DFT results

K2 Pd1 S2 [Cmc21, #36] | LDA (remark: doubtful) | hole effective mass (harmonic mean over directions) 1.505 m0
Au2 Ba2 Lu1 Sc1 Te6 [C2/m, #12] | r2SCAN | hole effective mass (harmonic mean over directions) 0.304 m0 | maximum zone-centre vibrational frequency of the computational cell 197.7 cm-1
S1 Se2 Y2 [Immm, #71] | PBEsol | hole effective mass (harmonic mean over directions) 0.384 m0 | G_Hill 25.95 GPa | Young's modulus (Voigt–Reuss–Hill average) 65.87 GPa | ν_VRH 0.269 | isotropic aggregate V_P 4.246 km/s
Br1 Cl5 Rb2 Ti1 [I4mm, #107] | r2SCAN (remark: doubtful) | hole effective mass (harmonic mean over directions) 1.244 m0
Lu2Zr2O7 [C2/m] | PBEsol | hole effective mass (harmonic mean over directions) 1.866 m0
YSiTe3 [P-31m], sheet, 1 layer | r²SCAN+D3(BJ) | hole effective mass (harmonic mean over directions) 0.261 m0
Al2 As5 B2 In1 [Cm, #8] | r2SCAN | hole effective mass (harmonic mean over directions) 0.342 m0
Cu4 Ge1 Mg2 S6 Se2 Si1 [Cm, #8] | r2SCAN | hole effective mass (harmonic mean over directions) 0.578 m0 | MgCu2SiS3Se–MgCu2GeS3Se mixing energy (Cm endmembers as reference) 1.108 meV atom⁻¹
Bi2 Mg1 Te4 [R-3m, #166] | GAM | hole effective mass (harmonic mean over directions) 0.394 m0
antifluorite Be2C | SG4 | hole effective mass (harmonic mean over directions) 0.293 m0 | G_Hill 238.8 GPa | Young's modulus (Voigt–Reuss–Hill average) 517.7 GPa | C11 580.5 GPa | C12 20.96 GPa | C44 214.8 GPa; vs measured: Young's modulus = 314.4 GPa (CaF2 type)
O1 Pb1 [Pnma, #62] | LAK | hole effective mass (harmonic mean over directions) 1.970 m0
Al1 Cl10 H4 In1 [P1, #1] | rev-vdW-DF2 (remark: doubtful) | hole effective mass (harmonic mean over directions) 2.279 m0
Nb3 O15 Sr5 V1 [P3m1, #156] | PBEsol | hole effective mass (harmonic mean over directions) 1.356 m0
Ga2GeSe [I-42d] | M06-SX (remark: doubtful) | hole effective mass (harmonic mean over directions) 0.161 m0
Bi2 O1 Sr4 [I4/mmm, #139] | MS-PBEl | hole effective mass (harmonic mean over directions) 0.209 m0
F2 H1 Tl1 [C2/m, #12] | r2SCAN (remark: doubtful) | hole effective mass (harmonic mean over directions) 3.173 m0
KIBr [C2/m] | r2SCAN (remark: doubtful) | hole effective mass (harmonic mean over directions) 2.082 m0
As1 P1 Rh1 [P21, #4] | r2SCAN (remark: doubtful) | hole effective mass (harmonic mean over directions) 0.486 m0
Bi3 S2 Sb1 Te4 [Pm, #6] | TASK | hole effective mass (harmonic mean over directions) 0.218 m0
Cs1 Hg1 Na1 Te2 [I-4m2, #119] | PBEsol | hole effective mass (harmonic mean over directions) 0.133 m0 | G_Hill 10.31 GPa | Young's modulus (Voigt–Reuss–Hill average) 26.12 GPa | C11 38.60 GPa | C12 10.38 GPa
O7 S1 Sn4 [R3, #146] | r2SCAN | hole effective mass (harmonic mean over directions) 2.363 m0 | median optical transition energy 7.061 eV | SnO2–SnS2 mixing energy (Pa-3 endmembers as reference) 147.7 meV atom⁻¹
Al1 Cr3 Mn1 Se8 Zn1 [R3m, #160] | r2SCAN | hole effective mass (harmonic mean over directions) 0.469 m0 | largest atomic spin magnetic moment 4.318 μ_B | Mn2Cr3AlSe8–Zn2Cr3AlSe8 mixing energy (R-3m endmembers as reference) 0.691 meV atom⁻¹
LuScO3 [P63/mmc] | PBEsol | hole effective mass (harmonic mean over directions) 0.888 m0 | G_Hill 72.87 GPa | Young's modulus (Voigt–Reuss–Hill average) 191.1 GPa | C11 274.5 GPa | C12 146.4 GPa
Lu1 O4 Ta1 [I41/a, #88] | r2SCAN | hole effective mass (harmonic mean over directions) 2.018 m0 | median optical transition energy 9.269 eV
O3 Sn2 Zn1 [Pmmn, #59] | r²SCAN+D3(BJ) | hole effective mass (harmonic mean over directions) 0.567 m0
Cs1 Pd1 Rb1 Se2 [C2/m, #12] | PBEsol | hole effective mass (harmonic mean over directions) 1.142 m0 | G_Hill 12.25 GPa | Young's modulus (Voigt–Reuss–Hill average) 32.22 GPa | maximum zone-centre vibrational frequency of the computational cell 233.4 cm-1 | Rb2PdSe2–Cs2PdSe2 mixing energy (Immm endmembers as reference) 4.923 meV atom⁻¹ | ν_VRH 0.315
Be1 S4 Zn3 [I-42m, #121] | r²SCAN+rVV10 | hole effective mass (harmonic mean over directions) 0.444 m0
Na1 P1 Rb2 [P63/mmc, #194] | PBEsol (remark: doubtful) | hole effective mass (harmonic mean over directions) 1.055 m0
As3 Cl3 S1 Se2 [R3, #146] | rVV10 | hole effective mass (harmonic mean over directions) 0.827 m0 | G_Hill 17.44 GPa | Young's modulus (Voigt–Reuss–Hill average) 44.45 GPa | maximum zone-centre vibrational frequency of the computational cell 290.1 cm-1 | AsSeCl–AsSCl mixing energy (P3m1 endmembers as reference) 0.464 meV atom⁻¹ | ν_VRH 0.274
Sr3TaN3 [Cmcm] | r2SCAN (remark: doubtful) | hole effective mass (harmonic mean over directions) 1.373 m0
Bi1 Br1 S1 [P21/m, #11], 2D sheet, 5 ML | TASK | hole effective mass (harmonic mean over directions) 1.547 m0
Na1 S1 Sb1 Se1 [P2/m, #10] | PBEsol (remark: doubtful) | hole effective mass (harmonic mean over directions) 0.786 m0